Calculated properties

1. NaKGeF6 (F-43m, #216): PBEsol (remark: without LO-TO splitting) ω_max(Γ) 606 cm⁻¹
2. PtSSe, sheet, in-plane εxx = εyy = -0.8%: rev-vdW-DF2 (remark: without LO-TO splitting) ω_max(Γ) 320 cm⁻¹
3. KNaI2 (R-3m), +3% biaxial strain in the (0001) plane, other dimensions held: PET-MAD-S 1.6 (machine-learned potential) (remark: without LO-TO splitting) ω_max(Γ) 139 cm⁻¹
4. InLi (Pm-3m, #221): LDA (remark: without LO-TO splitting) ω_max(Γ) 313 cm⁻¹
5. CuAu I, (001) plane strained biaxially by -2%: PET-OMat-S (machine-learned potential) (remark: without LO-TO splitting) ω_max(Γ) 191 cm⁻¹
6. Ta2NbWO8 (Imm2): PET-MAD-S 1.6 (machine-learned potential) (remark: without LO-TO splitting) ω_max(Γ) 754 cm⁻¹
7. WP (P-6m2, #187), (0001) plane strained biaxially by -1.5%: PBEsol (remark: without LO-TO splitting) ω_max(Γ) 418 cm⁻¹
8. Zr3N4 (Fd-3m): PBEsol (remark: without LO-TO splitting) ω_max(Γ) 776 cm⁻¹
9. NbBiSr2O6 (Amm2, #38): SevenNet-0+D3(BJ) (machine-learned potential) (remark: without LO-TO splitting) ω_max(Γ) 804 cm⁻¹
10. C, sheet, in-plane uniaxial ε = -1%, ⊥ shortest lattice translation: PBEsol (remark: without LO-TO splitting) ω_max(Γ) 1618 cm⁻¹
11. GeGa2Te4 (R-3m, #166), keeping the GeSb2Te4 lattice: rVV10 (remark: without LO-TO splitting) ω_max(Γ) 150 cm⁻¹
12. NiFe2Cr2 (Fmm2, #42): PET-OMat-S (machine-learned potential) (remark: without LO-TO splitting) ω_max(Γ) 313 cm⁻¹